DFT results

- IrIn6O12 [R-3, rhombohedral], uniaxial ε_[0001] = +1%, ε⊥ = 0: r2SCAN meta-GGA energy relative to the unstrained cell 0.796 meV/atom, uniaxial stress, positive in tension 2.591 GPa
- SnClI [Pnma, orthorhombic], +1% [010] uniaxial strain: r2SCAN+rVV10 energy relative to the unstrained cell 0.217 meV/atom, uniaxial stress, positive in tension 0.252 GPa
- α-GeTe [R3m, rhombohedral], [1-100]–[11-20] shear strain: +4.5%: r2SCAN meta-GGA energy relative to the unstrained cell 6.501 meV/atom, shear stress 1.656 GPa
- Pb6STe5 [C2/m, monoclinic], (010) in-plane biaxial strain of +1%: DFT (PBEsol) energy relative to the unstrained cell 1.612 meV/atom, mean in-plane stress, positive in tension 0.859 GPa
- Hg3Be5S7Se [P3m1, trigonal], (10-10) in-plane biaxial strain of +1.6%: DFT (PBEsol) energy relative to the unstrained cell 4.305 meV/atom, mean in-plane stress, positive in tension 2.391 GPa
- SrLa2Te2F4 [I4/mmm], +1% uniaxial strain along [001]: PET-OMat-S (machine-learned potential) energy relative to the unstrained cell 0.494 meV/atom, uniaxial stress, positive in tension 0.744 GPa
- InGa3BP5 [R3m, rhombohedral], (11-20) in-plane biaxial strain of -0.75%: DFT (PBEsol) energy relative to the unstrained cell 1.314 meV/atom, mean in-plane stress, positive in tension -1.413 GPa
- delafossite AgInO2, [11-20]–[0001] shear strain: +2.4%: DFT (PBEsol) energy relative to the unstrained cell 0.282 meV/atom, shear stress 0.271 GPa
- Cu2CdSnTe4 [I-42m], +3% uniaxial strain along [110], other dimensions held: r2SCAN meta-GGA energy relative to the unstrained cell 6.401 meV/atom, uniaxial stress, positive in tension 2.016 GPa
- Cd2Pb3Sn3S8 [Pmm2, orthorhombic], +1% [100] uniaxial strain: DFT (PBEsol) energy relative to the unstrained cell 0.427 meV/atom, uniaxial stress, positive in tension 0.660 GPa
- Co5Ni2Si2Ge2 [P3m1], +2% uniaxial strain along [11-20], other dimensions held: DFT (PBEsol) (remark: doubtful) energy relative to the unstrained cell 4.398 meV/atom
- NbV2Si [Ama2, orthorhombic], (100) in-plane biaxial strain of +0.5%: PET-MAD-S 1.6 (machine-learned potential) energy relative to the unstrained cell 0.590 meV/atom, mean in-plane stress, positive in tension 1.376 GPa
- Sc5Ag4In [P4/mmm], +0.75% biaxial strain in the (001) plane: SevenNet-l3i5 (machine-learned potential) energy relative to the unstrained cell 0.271 meV/atom, mean in-plane stress, positive in tension 0.300 GPa
- Ti4AlN3 [P63/mmc], +1.8% shear strain between [1-100] and [11-20]: GFN1-xTB (tight binding) energy relative to the unstrained cell 0.978 meV/atom, shear stress 1.741 GPa
- alpha-cristobalite SiO2 [P41212], +2.25% shear strain between [001] and [100]: non-SCC DFTB (tight binding) energy relative to the unstrained cell 1.511 meV/atom, shear stress 1.591 GPa
- C7H11NO5 [P-1, triclinic], -2% [010] uniaxial strain: rVV10 energy relative to the unstrained cell 0.197 meV/atom, uniaxial stress, positive in tension -0.342 GPa